Calculated properties

Crystal  System  Functional  Remark  Shortest Cl-La bond length between adsorbate and surface [Å]  Largest Cl-H bond length change, adsorbed minus free molecule [Å]
HCl adsorbate on a bare hexagonal La2O3(0001) slab  coverage 0.83 per nm², intact  r²SCAN+rVV10  at best metastable, as a reacted form is lower in r2SCAN+rVV10  3.22  0.005